{"formula": "loss of one O atom from adsorbed CCCH(O)O to the Mo(321) surface, leaving CCCHO* and O*", "xc": "optB88-vdW//rev-vdW-DF2", "remark": "the same calculation in rev-vdW-DF2 missed its lab check", "activation barrier from the adsorbed reactant [eV]": 0.07}
{"formula": "the reaction Ru(cymene)(chd)* → Ru(cyclo[C(CH(CH3)2)CHCHC(CH2)CHCH])(chd)* + H* on Ru(0001) precovered with 10.1 H per nm²", "case": "1.59 nm² cell, chd: 1,3-cyclohexadiene, cymene: p-cymene", "xc": "RPBE//rev-vdW-DF2", "remark": "the search may have missed a lower arrangement of the layer; the reactant is unbound in this method, so this means little", "activation barrier from the adsorbed reactant [eV]": 0.34}
{"formula": "reaction Rh(cod)(Cp)* → Rh(cyclo[CCHCHCHCH])(cod)* + H* on Rh(111) precovered with 3.8 NH per nm²", "case": "1.57 nm² cell, cod: 1,5-cyclooctadiene", "xc": "r²SCAN+rVV10//rev-vdW-DF2", "remark": "the same calculation in rev-vdW-DF2 missed its lab check on clean surfaces' barriers; the slab's lower magnetic state isn't used", "activation barrier from the adsorbed reactant [eV]": 0.13}